| Compound | Symmetry | Theory | Conduction-band density of states mass from G₀W₀ [m₀] |
|---|---|---|---|
| Ag2CdSe2SiTe2 | C2 | G₀W₀@r2SCAN, with spin-orbit coupling where it matters, at 300 K | 0.12 |
| ilmenite-type O3TiZn | R-3 | G₀W₀@r2SCAN, with spin-orbit coupling where it matters, at 300 K | 13.78 |